Calculated properties

When a free-standing θ-Al<sub>2</sub>O<sub>3</sub>(100) slab (C2/m) with 6 cation layers (indexed on a 11.8 × 2.9 × 5.6 Å cell, 2×1 cell, with 2 × (O replaced by NH) on each face per 33 Å² cell) is calculated with PBEsol on r²SCAN+rVV10 geometries (remark: not checked against measurements; sensitive to the arrangement of H), the size of the vacuum-level shift from one face to the other is 0.00 eV. When the gas-phase dissociation Mo(NCMe) → Mo + MeCN (NCMe: acetonitrile) is calculated with CCSD(T)//ωB97X-D3(BJ) (remark: not checked against measurements), the dissociation energy at 0 K is 0.61 eV. When the point defect H<sub>i</sub> in bixbyite In<sub>2</sub>O<sub>3</sub> in Ia-3 (most stable configuration on the diffusion path) is calculated with PBEsol (remark: not checked against measurements), the lowest eigenvalue of the elastic dipole tensor in charge state +1, with the Fermi level at the VBM (positive for lattice expansion) is 2.7 eV, the intermediate principal value of the force dipole tensor (elastic dipole, positive for dilation of the crystal) in the +1 charge state, E<sub>F</sub> at the valence band top is 3.3 eV and the maximum eigenvalue of the elastic dipole tensor P<sub>ij</sub> for q = +1 and E<sub>F</sub> = E<sub>VBM</sub> (positive = expansive) is 5.4 eV. When bulk Si (Fd-3m) containing Al_Si defects at a site fraction of 0.781% (3.9×10²⁰ cm⁻³) (periodic charge-neutral doping, pristine r2SCAN lattice constants, SOC not included) is calculated with TASK on r²SCAN geometries (remark: the same calculation in HSE06 missed its lab check), the hole optical effective mass is 0.328 m0 and the unscreened plasma frequency is 1.28 eV. When SiBr<sub>2</sub>I<sub>2</sub>* on Si-terminated TiSi(210) (cell axes b < c < a) is calculated with rev-vdW-DF2 (remark: this method missed its lab check; an adsorbate has partly split; some starts fell apart, so it may be short-lived), the surface binding energy of the adsorbate, E<sub>b</sub> (negative if bound) is -2.22 eV and the reaction energy of formation from gaseous HBr, SiH<sub>4</sub>, HI and H<sub>2</sub> is -5.04 eV. We ran r²SCAN on an In atom (with a share of the trapped electrons; neighbours O at 2.09, 2.31, 2.34, 2.48 and 2.59 Å; nearest metal In at 3.18 Å; 1.75 Å from the defect) at an O vacancy (charge 0; the missing O was bonded to 2 In and 1 Ga; nearest metals In at 1.6 Å, In at 1.8 Å, In at 2.7 Å, Ga at 2.8 Å and Ga at 3.4 Å) in amorphous In-Ga-Zn-O (In:Ga:Zn = 2:1:1) (remark: a learned potential made the glass) and found that its defect-induced increase in the s-electron population of the atom's sphere is 0.12. When the gas-phase oxidative-addition TS for Rh(CH<sub>2</sub>CHCH<sub>2</sub>)(CO)<sub>2</sub> + H<sub>2</sub> → RhH<sub>2</sub>(CH<sub>2</sub>CHCH<sub>2</sub>)(CO)<sub>2</sub> (S = 0 pathway, step 2 of 2) is calculated with ωB97X-D3(BJ), the imag. freq. (abs. value) is 769 1/cm and the Hirshfeld partial charge summed over the first reactant's atoms is 0.08 e. When the gas-phase reaction AgCp + H2O → Ag(OH) + CpH is calculated with transition-state theory on ωB97M(2)//PBE0-D3(BJ) (remark: not checked against measurements; the saddle lies below the separated products; the barrier from the reactants' complex may be much higher), the base-10 logarithm of the per-molecule reaction rate in s⁻¹ at 200 °C and p(co-reactant) = 100 Pa is 0.2, the base-10 logarithm of the per-molecule reaction rate in s⁻¹ at 300 °C and p(co-reactant) = 100 Pa is 0.8 and the base-10 logarithm of the per-molecule reaction rate in s⁻¹ at 400 °C and p(co-reactant) = 100 Pa is 1.1. When the second intermediate in the aqueous cleavage of the Si-O bond of SiF2-O in the ring SiF2O(SiH2O)3 (a cluster model of SiO2) by HF (3 further explicit waters, etchant at 1 mol/L, associative path; at this point: adduct) is calculated with ωB97M-V/SMD//B3LYP-D4, the Si–O(leaving group) Wiberg bond index is 0.58, the central Si atomic charge (IAO) is 1.94 e and the charge of the departing O atom in the intrinsic atomic orbital basis is -1.00 e. When an F atom (in F4S, which has no bond to the surface; bonded to S; F-S 1.56 Å; one of 2 alike) of reacted SF6 (split into F4S (with no bond to the surface) and 2 × F (on Si)) on Si(100)-(2×1) with two H atoms per dimer, one at each end (surface coverage 0.85 nm⁻²) is calculated with r²SCAN on r²SCAN+rVV10 geometries (remark: other products may be lower; less sure, as electrons probably drifted into a level that the hole pulls down), the F Bader charge (core-hole state, incl. hole charge) is 0.04 e and the gain in QTAIM electron population of the adsorbate due to the core hole (exaggerates the charge transfer) is 0.17. We ran HSE06 on r²SCAN geometries on N-substituted diamond (Fd-3m, N/(N+C) = 0.781%, N content 1.4×10²¹ cm⁻³) (neutral dopants in a periodic supercell, lattice constants fixed at the undoped r2SCAN values, 3m site symmetry, without SOC) (remark: not checked against measurements) and found that its theoretical bandgap of the undoped material is 5.295 eV. We ran r²SCAN+rVV10 on a stack of two oppositely oriented SnS<sub>2</sub> monolayers in the AbC CbA arrangement (under 1 GPa of vertical compressive stress, atomic planes lettered upward, capitals mark anions) (remark: not checked against measurements) and found that its energy (enthalpy) change on going from AbC AcB to this stacking is 123.76 meV per unit cell and its vertical distance between the nearest atomic planes of adjacent layers is 3.582 Å. We ran r²SCAN on r²SCAN+rVV10 geometries on a surface Ru atom (bonded to 6 Al and 4 Ru, and to N and O of the adsorbate; level with the adsorbate-free surface's top heavy atom) beside reacted NO (split into N (on Al and Ru) and O (on Al and Ru)) on clean (110)-oriented RuAl surface (surface coverage 1.00 nm⁻²) (remark: other products may be lower) and found that its ground-state partial charge on Ru from Bader analysis is -0.73 e and its Ru Bader charge (core-hole state, incl. hole charge) is -0.79 e. When N on O's site in amorphous In-Ga-Zn oxide (In:Ga:Zn = 3:1:2) (at an O site originally bonded to In at 2.07 Å, In at 2.13 Å, In at 2.15 Å) is calculated with HSE06 (relaxed in HSE06) (remark: a learned potential made the glass; not checked against measurements, and a related check on crystals missed; one site in one model; includes a lasting rearrangement of the glass), the effective Hubbard correlation energy U of the defect is 0.93 eV. When the reaction O-H* + B2H6 → O-B2H5* + H2 (first ligand exchange) on hydroxylated (101) surface of α-cristobalite SiO<sub>2</sub>, 4.9 OH nm⁻², all single silanols (cell cross-section 1.63 nm² parallel to the surface) is calculated with r²SCAN+rVV10, the zero-point correction to E<sub>ads</sub> before reaction is 0.04 eV. We ran ωB97M-V/C-PCM//B3LYP-D4 on HF-induced scission of the Si–O linkage of Si(OH)<sub>3</sub>-OH in the aqueous phase (2 additional explicit water molecules, 1 M etchant, associative mechanism) (remark: this method missed its lab check) and found that its reactant-complex free energy at 25 °C, referenced to the free reactants is 25.5 kJ/mol, its ΔG‡(TS1) relative to separated reactants (Si–F formation + 2 H transfers, 25 °C) is 77.1 kJ/mol, its Gibbs free energy of the first intermediate (adduct) relative to the separated reactants at 25 °C is 63.8 kJ/mol, its Gibbs free energy of the second intermediate (adduct) relative to the separated reactants at 25 °C is 25.4 kJ/mol, its TS3 free energy vs. free reactants (Si-O bond rupture, 25 °C) is 26.7 kJ/mol and its free energy of the product complex with respect to the isolated reactants at 25 °C is -2.7 kJ/mol. When an O atom (bonded to 3 In at 2.06 to 2.26 Å) in amorphous oxide of In and Zn in the atomic ratio 5:1 (quenched structure 1, no defects) is calculated with r²SCAN with semicore states (remark: such values missed their lab check; a learned potential made the glass), the electric quadrupole coupling constant C_Q of the O-17 nucleus is 3.45 MHz. We ran HSE06 + transition-state theory with a kT/h prefactor on an N dangling bond (backed by two Si) near the interface of Si4O5N2 on Si(001) (4.6 Å into the amorphous Si4O5N2 from interface 2, total charge 0, reaction: N• + H2 → N-H + H) (remark: one path at one site in one model; not checked against measurements) and found that its log10 of the ZPE-corrected reverse rate constant in s⁻¹ at 125 °C is 3.4 and its log10 of the ZPE-corrected reverse rate constant in s⁻¹ at 400 °C is 7.5. When tetragonal Mo1 Si2 in I4/mmm (C11b, tension ∥ [110], all other σ<sub>ij</sub> = 0) is calculated with PBEsol (remark: not checked against measurements; in r2SCAN an instability sets in before the peak), the nominal tensile strain at the stress maximum is 22.5 %. We ran transition-state theory on r²SCAN+rVV10 on the reaction Si-O + NH3 → Si-NH2 + H-O of one molecule with one Si-O bond in OSG (SiCOH) with one methyl group per three Si atoms (modeled as Si<sub>30</sub>C<sub>10</sub>O<sub>55</sub>H<sub>30</sub>) (single typical site: bond length 1.61 Å, Si under attack with 4 O neighbors, departing O with 2 Si neighbors and a bond angle of 132°) (remark: not checked against measurements; the glass is a bond-switching model; no tunnelling or back reaction) and found that its log10 of the pre-exponential factor in s⁻¹ at 25 °C, including the zero-point contribution is 12.5, its decadic logarithm of the rate coefficient in s⁻¹ for a molecule in the site neighbouring the bond at 400 °C is -3.3, its log10(r/s⁻¹) for the per-bond rate r at 400 °C and an equilibrium gas pressure of 1 bar is -7.2, its log10 of the pre-exponential factor in s⁻¹ at 400 °C, including the zero-point contribution is 11.6, its decadic logarithm of the rate coefficient in s⁻¹ for a molecule in the site neighbouring the bond at 900 °C is 2.8 and its log10(r/s⁻¹) for the per-bond rate r at 900 °C and an equilibrium gas pressure of 1 bar is -1.8. When a surface Ir atom (bonded to 9 Ir, and to C of the adsorbate; 1.1 Å below the adsorbate-free surface's top heavy atom; one of 2 alike) beside intact adsorbed MgCp2 on (2×2) phase of fcc-site O on Ir(111) at 1/4 ML coverage (surface coverage 0.98 nm⁻²) is calculated with r²SCAN ΔSCF on r²SCAN+rVV10 geometries (remark: its lab check passed, but had no case like this; partly dissociated, with a bond stretched by over 18%), the Ir 4f7/2 core-level binding energy (CLBE, Fermi-level reference, aligned to one measured peak) is 60.37 eV, the Ir 4f7/2 relative binding energy (substrate line set to zero) is -0.44 eV, the Ir 4f7/2 BE shift from the substrate line (initial-state part only) is -0.54 eV and the relaxation contribution to the Ir 4f7/2 chemical shift with respect to the substrate peak is 0.10 eV. When Heusler Ni2ZrGa in Fm-3m (r2SCAN structure) is calculated with HSE06 + Boltzmann transport with a constant mean free path (remark: not checked against measurements; the lattice has imaginary phonons at 295 K in one or more functionals), the three-axis average of the transverse orbital MR at a field-mean free path product of 100 T nm is 1.6 %, the three-axis average of the transverse orbital MR at a field-mean free path product of 1000 T nm is 39 %, the longitudinal orbital magnetoresistance Δρ/ρ at Bℓ = 100 T nm, averaged over three axes is 1.2 % and the longitudinal orbital magnetoresistance Δρ/ρ at Bℓ = 1000 T nm, averaged over three axes is 17 %. When the uncharged aqueous species [WO(HO<sub>2</sub>)(H<sub>2</sub>O<sub>2</sub>)(O<sub>2</sub>)(OH)] (roughly pentagonal bipyramidal, singlet, ligand bound by 3 O and 2 OH, protonated at O and coordinated O ×2; ligand, in any protonation state: peroxide) is calculated with ωB97M-V/SMD//B3LYP-D4 with 12 explicit outer waters, the summed IAO partial charge of the outer waters is 0.25 e. We ran PBE0-D3(BJ)/SMD//B3LYP-D4 with no outer waters and a literature proton hydration energy on the aqueous equilibrium [Ti(OH)4(H2O)2] + HSO3⁻ + H⁺ ⇌ [Ti(SO3)(OH)2(H2O)2] + 2 H2O (ligand, in any protonation state: sulfite) (remark: not checked against measurements, and ωB97M-V/SMD's mean absolute error on binding constants is 8.1 log units) and found that its decadic logarithm of K<sub>eq</sub> at 25 °C is 11.5. We ran transition-state theory on rev-vdW-DF2//r²SCAN+rVV10 on the reaction [C5HF6O2]* + RuO4 → [C5HF6O2]O2RuO2* at a full inhibitor layer of hexafluoroacetylacetone (enol) (bound by Hhfac + NH2* → C5HO2F6* + NH3; 1.7 per nm²) on amorphous Si<sub>3</sub>N<sub>4</sub>, surface groups: 4.3 NH<sub>2</sub>/nm² + 4.3 NH/nm² (1.16 nm² surface unit cell, gas-phase pressure of 10 Pa) (remark: not checked against measurements; its edge-sharing tetrahedra may be unusually reactive; one patch of a glass that a learned potential made; the slab has a lower form; with estimated vibrations) and found that its Arrhenius activation energy of the reaction from the adsorbed state at 250 °C is 0.44 eV, its log10 of the forward rate constant from the adsorbed state (s⁻¹) at 250 °C is 7.6 and its log10(r<sub>fwd</sub> / s⁻¹) per site at 250 °C, reverse reaction neglected is -1.2. When splitting of chemisorbed SiH<sub>3</sub>CH<sub>2</sub>CHCH<sub>2</sub> into adsorbed SiH<sub>2</sub>CH<sub>2</sub>CHCH<sub>2</sub> and a hydrogen adatom on Si-terminated NiSi<sub>2</sub>(111) is calculated with harmonic transition-state theory on rev-vdW-DF2 (remark: this method missed its lab check on barriers), the base-10 logarithm of the forward reaction rate constant in s⁻¹ at 200 °C is 5.0, the base-10 logarithm of the forward reaction rate constant in s⁻¹ at 300 °C is 6.2, the base-10 logarithm of the forward reaction rate constant in s⁻¹ at 400 °C is 7.1, the log10 of the backward rate constant in site⁻¹ s⁻¹ at 300 °C and unit coverages is 1.3 and the log10 of the reaction probability per incident gas molecule at 300 °C is -3.2. When the polar Pca2₁ phase of ZrO<sub>2</sub> with 6.25 cat.% Cr and compensating vacancies on 1.56% of O sites (0 GPa, one Zr<sub>30</sub>Cr<sub>2</sub>O<sub>63</sub> quasirandom supercell, spatially uniform +P to −P switching, tetragonal pathway) is calculated with r²SCAN+rVV10 (remark: not checked against measurements), the energy barrier to polarisation reversal, ΔE<sub>b</sub> is 69.0 meV per formula unit, the ΔE(reversed − initial), same dopant site occupancy is 29.2 meV per formula unit and the P<sub>s</sub> along c (ΔP/2) is 47.2 μC/cm2. We ran ωB97M-V//ωB97X-D3(BJ) on the gas-phase dissociation BEt2Cl⁻ → BEt2⁻ + Cl (remark: not checked against measurements; the ion is at best metastable) and found that its ΔE of dissociation at 0 K is 4.74 eV. When an interstitial Tl atom in amorphous hydrogenated silicon nitride, a-SiN:H, containing 20 at.% H (for q = +2, averaged over cells with only the lowest-energy site of each counted) is calculated with r²SCAN (remark: this method missed its lab check; the glass is a bond-switching model; charge or spin leaves the guest in some cells; the guest binds to a flaw of the glass in some cells), the nearest-neighbour distance from Tl is 2.77 Å. We ran CCSD(T)//ωB97X-D3(BJ) on gaseous Rh(OH)3 (name: trihydroxorhodium) (remark: not checked against measurements) and found that its IE_v is 9.33 eV, its ionization energy (adiabatic) is 9.17 eV, its E(neutral) − E(anion) with both at the neutral equilibrium geometry is 0.86 eV, its adiabatic electron affinity is 2.02 eV and its vertical photodetachment energy of the anion is 2.94 eV. We ran PBEsol on w-AlN:Sc with Sc at 41.7% of cation sites ((0001) film, in-plane biaxial strain +2%, a single quasi-random Al<sub>28</sub>Sc<sub>20</sub>N<sub>48</sub> configuration) (remark: not checked against measurements) and found that its stiffened longitudinal acoustic velocity along c is 7.77 km/s. When an O atom (bonded to 1 Ga at 1.80 Å and 2 Zn at 1.98 to 2.00 Å; 3.3 Å from the defect's centre; 1.2 Å into the amorphous InGaZnO4 from the interface) at an O vacancy with added N (charge +3; spin moment 2 μB; 2.7 Å into the amorphous InGaZnO4 from the interface) in a stack of amorphous Al2O3 on amorphous InGaZnO4 is calculated with r²SCAN ΔSCF on HSE06 geometries (remark: atoms' shifts narrowly missed their lab check; one small model of the interface; the mean of any spin-split line; includes a wider rearrangement of the stack; atoms move off their sites), the O 1s XPS peak shift toward higher binding energy from the average position inside the amorphous InGaZnO<sub>4</sub> before the defect is introduced is 1.09 eV.